| compound | system | method | remark | result |
|---|---|---|---|---|
| non-crystalline In–Ga–Zn oxide with [In]:[Ga]:[Zn] = 4:1:1 | O atom (bonded to 3 In; 3.41 Å from the defect) at interstitial H (charge -1; as a hydroxyl; nearest metals Ga at 2.4 Å, In at 2.6 Å, In at 2.7 Å, In at 2.8 Å and In at 3.2 Å) | r2SCAN | such values missed their lab check; a learned potential made the glass; metals trap two of the electrons, and in HSE06 such forms are almost never as stable as charge +1; includes a lasting rearrangement of the glass | ¹⁷O quadrupole coupling C_Q (eQV_zz/h) 4.16 MHz; asymmetry parameter of the nuclear quadrupole interaction 0.58 |
| non-crystalline In–Ga–Zn oxide with [In]:[Ga]:[Zn] = 3:1:2 | O atom (bonded to 2 In and 2 Zn at 1.93 to 2.19 Å), pristine, quenched model 2 | LAK on r²SCAN geometries | such values missed their lab check; a learned potential made the glass | ¹⁷O quadrupole coupling C_Q (eQV_zz/h) -2.04 MHz |
| non-crystalline In–Ga–Zn oxide with [In]:[Ga]:[Zn] = 2:1:2 | O atom (bonded to 2 Ga and 1 Zn; 3.02 Å from the defect) at an O vacancy holding one H (charge +1; as H on metal; the missing O was bonded to 1 In, 1 Ga and 2 Zn; nearest metals Zn at 2.0 Å, Zn at 2.0 Å, Ga at 2.2 Å, In at 2.9 Å and Zn at 3.1 Å) | LAK on r²SCAN geometries | such values missed their lab check; a learned potential made the glass; includes a lasting rearrangement of the glass | ¹⁷O quadrupole coupling C_Q (eQV_zz/h) 5.43 MHz |
| non-crystalline In–Ga–Zn oxide with [In]:[Ga]:[Zn] = 1:3:6 | O atom (bonded to 1 In and 3 Zn; to 1 In and 2 Zn without the defect; 2.60 Å from the defect) at an O vacancy holding one H (charge -1; as H on metal; the missing O was bonded to 1 Ga and 2 Zn; nearest metals Ga at 1.5 Å, Zn at 1.7 Å, Zn at 1.8 Å, Zn at 2.7 Å and Ga at 3.3 Å) | HSE06 on r²SCAN geometries | such values missed their lab check; a learned potential made the glass; metals trap two of the electrons, and in HSE06 such forms are almost never as stable as charge +1 | ¹⁷O quadrupole coupling C_Q (eQV_zz/h) 2.39 MHz |
| non-crystalline In–Ga–Zn oxide with [In]:[Ga]:[Zn] = 1:1:2 | O atom (bonded to 1 In, 2 Ga and 1 Zn; 3.11 Å from the defect) at interstitial H (charge -1; as H on metal; nearest metals Zn at 1.7 Å, Zn at 1.7 Å, Ga at 2.5 Å, Zn at 3.0 Å and Ga at 3.2 Å) | r2SCAN | such values missed their lab check; a learned potential made the glass; usually not the lowest form at this charge | ¹⁷O quadrupole coupling C_Q (eQV_zz/h) 3.05 MHz; asymmetry parameter of the nuclear quadrupole interaction 0.89 |
| amorphous InGaZnO4 of low density (5.53 g/cm³) | O atom (bonded to 1 In and 2 Ga at 1.85 to 2.28 Å), defect-free, quenched sample 4 | r2SCAN | such values missed their lab check; a learned potential made the glass | ¹⁷O quadrupole coupling C_Q (eQV_zz/h) 5.63 MHz; asymmetry parameter of the nuclear quadrupole interaction 0.44 |
| amorphous gallium zinc oxide with an atomic Ga:Zn ratio of 5:1 | O atom (bonded to 2 Ga and 1 Zn; 3.37 Å from the defect) at interstitial H (charge -1; as a hydroxyl; nearest metals Ga at 2.6 Å, Zn at 2.7 Å, Ga at 3.1 Å, Ga at 3.2 Å and Ga at 3.3 Å) | r2SCAN | such values missed their lab check; a learned potential made the glass; metals trap two of the electrons, and in HSE06 such forms are almost never as stable as charge +1; includes a lasting rearrangement of the glass | ¹⁷O quadrupole coupling C_Q (eQV_zz/h) 5.28 MHz; asymmetry parameter of the nuclear quadrupole interaction 0.07 |
| non-crystalline In–Ga–Zn oxide with [In]:[Ga]:[Zn] = 2:1:1 | O atom (bonded to 4 In at 2.17 to 2.24 Å), pristine, quenched model 3 | r²SCAN with semicore states | such values missed their lab check; a learned potential made the glass | ¹⁷O quadrupole coupling C_Q (eQV_zz/h) 2.42 MHz |